DFT results

a single Au adatom on monolayer h-BN under 3% of biaxial tension was studied in r2SCAN+rVV10, where its distance to the nearest B atom (at the easiest hop's saddle) equals 2.40 Å, its height above the clean surface's outermost atom (at the easiest hop's saddle) equals 2.47 Å, its Bader charge (at the easiest hop's saddle) equals -0.06 e and its magnitude of its Hirshfeld spin moment (at the easiest hop's saddle) equals 0.79 μB.